| Formula | Space group | Method | Result |
|---|---|---|---|
| HgZn4S3Se2 | Imm2, no. 44 | DFT-PBEsol | Voigt–Reuss–Hill shear modulus 27.04 GPa; Young's modulus (Voigt–Reuss–Hill average) 71.78 GPa; Poisson's ratio (Voigt–Reuss–Hill average) 0.327; longitudinal wave velocity of the polycrystalline aggregate 4.370 km s⁻¹; transverse wave speed cT in a polycrystalline solid 2.213 km s⁻¹ |
| SrCaLa2Ag2Se6 | Pm, no. 6 | MACE-MPA-0 (machine-learned potential) | Voigt–Reuss–Hill shear modulus 22.52 GPa; Young's modulus (Voigt–Reuss–Hill average) 57.64 GPa; Poisson's ratio (Voigt–Reuss–Hill average) 0.280; longitudinal wave velocity of the polycrystalline aggregate 3.661 km s⁻¹; transverse wave speed cT in a polycrystalline solid 2.025 km s⁻¹; θD from the mean sound velocity 222.3 K |
| TaMoRu3Co3 | P-4m2, no. 115 | SevenNet-0 (machine-learned potential) | Voigt–Reuss–Hill shear modulus 32.89 GPa; Young's modulus (Voigt–Reuss–Hill average) 93.90 GPa; C11 250.5 GPa; C12 219.6 GPa; C13 193.0 GPa; C33 243.8 GPa |
| Zr2MnNi2 | Immm, no. 71 | MACE-MPA-0 (machine-learned potential) | Voigt–Reuss–Hill shear modulus 30.93 GPa; Young's modulus (Voigt–Reuss–Hill average) 86.16 GPa; Poisson's ratio (Voigt–Reuss–Hill average) 0.393; longitudinal wave velocity of the polycrystalline aggregate 4.894 km s⁻¹; transverse wave speed cT in a polycrystalline solid 2.057 km s⁻¹; θD from the mean sound velocity 274.2 K |
| BaCu2P2 | I4/mmm | PET-OMat-S (machine-learned potential) | Voigt–Reuss–Hill shear modulus 34.13 GPa; Young's modulus (Voigt–Reuss–Hill average) 87.05 GPa; C11 135.3 GPa; C12 29.18 GPa; C13 49.00 GPa; C33 72.27 GPa |
| Cs2KSnOF5 | I4mm, no. 107 | DFT-PBEsol | Voigt–Reuss–Hill shear modulus 17.09 GPa; Young's modulus (Voigt–Reuss–Hill average) 43.71 GPa; C11 55.82 GPa; C12 30.95 GPa; C13 17.34 GPa |
| MgNiGa | I4mm, no. 107 | PET-OMat-S (machine-learned potential) | Voigt–Reuss–Hill shear modulus 39.99 GPa; Young's modulus (Voigt–Reuss–Hill average) 102.9 GPa; C11 114.3 GPa; C12 82.46 GPa; C13 60.32 GPa; C33 97.67 GPa |
| Au4Ni | I4/mmm | EAM (force field) | Voigt–Reuss–Hill shear modulus 32.28 GPa; Young's modulus (Voigt–Reuss–Hill average) 90.70 GPa; C11 213.2 GPa; C12 122.9 GPa; C13 148.6 GPa; C33 169.4 GPa |
| NaCdI3 | R-3, no. 148 | DFT (r2SCAN) | Voigt–Reuss–Hill shear modulus 7.16 GPa; Young's modulus (Voigt–Reuss–Hill average) 19.12 GPa; C11 30.71 GPa; C12 15.74 GPa; C13 13.54 GPa |
| Ti4Rh4Bi3As | P-43m, no. 215 | PET-OMAD-S (machine-learned potential) | Voigt–Reuss–Hill shear modulus 49.15 GPa; Young's modulus (Voigt–Reuss–Hill average) 131.6 GPa; C11 204.8 GPa; C12 102.3 GPa; C44 47.82 GPa; Poisson's ratio (Voigt–Reuss–Hill average) 0.339 |
| Nb2Pt5Al | Pmmm, no. 47 | PET-OMat-S (machine-learned potential) | Voigt–Reuss–Hill shear modulus 54.15 GPa; Young's modulus (Voigt–Reuss–Hill average) 150.6 GPa; Poisson's ratio (Voigt–Reuss–Hill average) 0.391; longitudinal wave velocity of the polycrystalline aggregate 4.424 km s⁻¹; transverse wave speed cT in a polycrystalline solid 1.872 km s⁻¹; θD from the mean sound velocity 250.3 K |
| FeCoPt6 | I4/mmm, no. 139 | SevenNet-0 (machine-learned potential) | Voigt–Reuss–Hill shear modulus 54.11 GPa; Young's modulus (Voigt–Reuss–Hill average) 145.3 GPa; C11 218.6 GPa; C12 148.7 GPa; C13 130.4 GPa; C33 160.8 GPa |
| BiSF | P63mc, no. 186 | optB88-vdW | Voigt–Reuss–Hill shear modulus 16.15 GPa; Young's modulus (Voigt–Reuss–Hill average) 44.15 GPa; C11 96.66 GPa; C12 45.13 GPa; C13 42.33 GPa |
| Hf4Ni | Ibam, no. 72 | PET-OMat-S (machine-learned potential) | Voigt–Reuss–Hill shear modulus 31.16 GPa; Young's modulus (Voigt–Reuss–Hill average) 85.17 GPa; Poisson's ratio (Voigt–Reuss–Hill average) 0.367; longitudinal wave velocity of the polycrystalline aggregate 3.387 km s⁻¹; transverse wave speed cT in a polycrystalline solid 1.555 km s⁻¹; θD from the mean sound velocity 192.5 K |
| SrNi3O4 | Pm-3n, no. 223 | rigid-ion Morse (force field) | Voigt–Reuss–Hill shear modulus 38.69 GPa; Young's modulus (Voigt–Reuss–Hill average) 104.9 GPa; C11 284.6 GPa; C12 38.81 GPa; C44 13.09 GPa; Poisson's ratio (Voigt–Reuss–Hill average) 0.355 |
| PtNi2CuTi4 | P4mm, no. 99 | MACE-MPA-0 (machine-learned potential) | Voigt–Reuss–Hill shear modulus 37.55 GPa; Young's modulus (Voigt–Reuss–Hill average) 103.4 GPa; C11 156.3 GPa; C12 112.6 GPa; C13 142.1 GPa; C33 204.3 GPa |